Calculated properties

According to r2SCAN with HSE06 band edges, nitrogen-site phosphorus (PN) in α-magnesium nitride (site 8a at 0 0 0) has a free-to-bound emission linewidth at 300 K (electron capture in charge state +1) of 0.40 eV.